PtS2 (space group P-3m1), carriers: electrons by PBEsol, with HSE06's band energies (remark: not converged) => electron mobility along c, where the crystal is tetragonal, trigonal or hexagonal 350 cm²/(V s)
RbRhTe2 (space group P63/mmc) by PBEsol, with HSE06's band energies => electron mobility along c, where the crystal is tetragonal, trigonal or hexagonal 200 cm²/(V s)